Simulation summary

According to r2SCAN+U, CuNi₃MnO₅ (Cm, no. 8) has a density of 6.48 g/cm³ and an energy above competing phases of 62 meV/atom.